DFT results

Calculations on triclinic YCuMo$_{2}$O$_{8}$ (space group P$\bar{1}$, triclinic) with GW (G0W0 from r²SCAN) yield a refractive index at 193 nm of 1.848 and an extinction coefficient at 193 nm of 1.364.
With r²SCAN, we obtain for substitutional antimony on the bismuth site in cubic Bi$_{2}$Pd (space group Fm$\bar{3}$m, cubic) (on 1 of 16 sublattice sites) a substitution energy of 0.0 eV.
With r²SCAN, we obtain for In substituting for Si in BaUSi2O8 (space group Cmcm) (1 in 4) a net spin moment of the cell of 1 μB and a largest spin moment on one atom of 0.176 μB.
With PET-OMat-S (machine-learned potential), we obtain for the (100) surface of FePd6Zn5 (space group C2/m) (6.5 Å film) a surface energy of 1.1 J/m².
With GGA-PBEsol, we obtain for a (100) slab of tetragonal AlB$_{2}$P$_{2}$As (space group I$\bar{4}$m2, tetragonal) (5.2 Å thin film) (remark: doubtful: the cell's symmetry or starting geometry may have kept it from a lower structure) a surface energy of 1.3 J/m².
With r²SCAN+rVV10, we obtain for substitutional manganese on the antimony site in tellurantimony (antimony(III) telluride) (on 1 of 14 sublattice sites) (remark: doubtful: the moment doesn't fit the electron count, so bands are partly filled on this k-mesh) a net spin moment of the cell of 4.444 μB and a largest spin moment on one atom of 4.465 μB.
With HSEsol, we obtain for monoclinic NiMn (space group P2/m, monoclinic) a density of states within about 0.4 eV of the Fermi level of 0.345 states/eV per atom, a spin polarisation near the Fermi level of -38.17 % and a largest spin moment on one atom of 3.792 μB.
With r²SCAN+D3(BJ), we obtain for neutral hydrogen at an interstitial site in trigonal Hf$_{2}$Zr$_{2}$TaS$_{10}$ (space group P$\bar{3}$m1, trigonal) (45-atom cell, chemical potentials of the pure elements) a formation energy of 1.0 eV.
Calculations on tetragonal Y$_{3}$RuAu$_{2}$ (space group P4/mmm, tetragonal) with vdW-DF2 yield a density of states within about 0.2 eV of the Fermi level of 0.640 states/eV per atom.
With HSE06+D3(BJ), we obtain for a neutral missing platinum atom (next to 3 Se and 3 Te) in trigonal TiPt$_{2}$Se$_{3}$Te$_{3}$ (space group P3m1, trigonal) (36-atom supercell) a net spin moment of the cell of 0.303 μB.
With PBEsol+DMFT, we obtain for LaNiGeN (space group P4/nmm) a largest lasting moment of a d shell in the paramagnet of 0.086 μB and a largest instantaneous moment of a d shell of 0.989 μB.
Calculations on substitutional selenium on the chlorine site in cubic MgInCl$_{3}$ (space group Pm$\bar{3}$m, cubic) (on 1 of 24 sublattice sites) with r²SCAN (remark: doubtful: the cell's symmetry or starting geometry may have kept it from a lower structure) yield a mean distance from the doped site to its 2 nearest neighbours of 2.678 Å and a change in volume per atom of 1.007 %.
Calculations on a neutral missing gallium atom (next to 1 In and 3 S) in trigonal InGa$_{3}$Se$_{2}$S$_{2}$ (space group P$\bar{3}$m1, trigonal) (48-atom cell, chemical potentials of the pure elements) with r²SCAN+rVV10 (remark: doubtful: it includes the strain energy of another functional's geometry) yield a formation energy of 2.7 eV.
Calculations on a neutral missing sulfur atom in rhombohedral KVS$_{2}$O$_{8}$ (space group R$\bar{3}$, rhombohedral) (36-atom cell, chemical potentials of the pure elements) with r²SCAN (remark: doubtful) yield a formation energy of 6.2 eV.
With r²SCAN+rVV10, we obtain for MnCo2CuN (space group P2/m) a density of states within about 0.4 eV of the Fermi level of 0.553 states/eV per atom, a spin polarisation near the Fermi level of -54.54 % and a largest spin moment on one atom of 3.246 μB.
With HSE, we obtain for rhombohedral Ag$_{2}$TcI$_{6}$ (space group R$\bar{3}$, rhombohedral) a density of states within about 0.4 eV of the Fermi level of 0.664 states/eV per atom.
With GGA-PBEsol, we obtain for tetragonal SrCa$_{2}$Al (space group P4mm, tetragonal) a volume of 35 Å³ per atom.
Calculations on a neutral Cu-on-Pt antisite (next to 10 Cu and 2 Pt) in Pt3Cu5 (space group Cmmm) (32-atom cell, Pt-rich) with PET-OMAD-S (machine-learned potential) yield a formation energy of 0.3 eV.
With SOGGA, we obtain for Nb3ON2 (space group P4/mmm) a density of states within about 0.4 eV of the Fermi level of 0.485 states/eV per atom.
With r²SCAN, we obtain for Pb substituting for In (site 3 of 4) in In2GaPAs2 (space group P3m1) (1 in 12) a lattice constant a of 4.195 Å, a mean distance from the doped site to its 4 nearest neighbours of 2.678 Å and a change in volume per atom of 1.535 %.
Calculations on a film, in (001) orientation, of ordered Mg$_{0.5}$Zn$_{0.5}$O (~12 Å slab cut parallel to the {110} planes of the cubic parent structure) with LDA yield an ionization potential of 6.2 eV.
With HSE, we obtain for a neutral missing germanium atom in monoclinic La$_{6}$SiGe$_{2}$Se$_{3}$ (space group C2/m, monoclinic) (36-atom supercell) a theoretical gap between filled and empty levels of 0.000 eV.
Calculations on Sb₄SeSTe₄ (space group Pm) with PET-OMat-S+D3(BJ) (machine-learned potential) yield a shear modulus (Hill average) of 19.44 GPa, a Young's modulus (Hill average) of 49.35 GPa, a highest zone-centre vibration of the computed cell of 213.8 cm⁻¹, an energy of mixing from Sb2SeTe2 and Sb2STe2 in the P2/m structure of -0.464 meV/atom and a Poisson's ratio (Hill average) of 0.269.
Calculations on substitutional cadmium on the indium site in cubic UNi$_{4}$In (space group F$\bar{4}$3m, cubic) (on 1 of 4 sublattice sites) with GGA-PBEsol (remark: doubtful) yield a density of states within about 0.4 eV of the Fermi level of 1.770 states/eV per atom and a net spin moment of the cell of 0.000 μB.